Simulation summary

dissociation of adsorbed TiF4 into TiF3* and F* on Al-terminated Al3Ti(110) bearing 3.6 CH3CH(CH2)CH3 per nm², slab cell with a surface area of 1.4 nm² by RPBE//rev-vdW-DF2 (remark: the saddle has no imaginary mode on a rigid slab; the layer rearranges into a higher form than its reference, and a lower one may exist) => energy of the transition state relative to the gas-phase reactant 1.18 eV, energy of the transition state less that on the clean surface, both relative to the gas 1.49 eV
dissociation of adsorbed SiH2I2 into SiHI2* and H* on Si-terminated Mo3Si(110) bearing 3.7 N(CH3)2 per nm², slab cell with a surface area of 1.35 nm² by r²SCAN+rVV10//rev-vdW-DF2 (remark: the same calculation in rev-vdW-DF2 missed its lab check on clean surfaces' barriers; the layer rearranges into a higher form than its reference, and a lower one may exist; the search may have missed a lower arrangement of the layer; any barrier to entering the layer is left out) => energy of the transition state relative to the gas-phase reactant -1.27 eV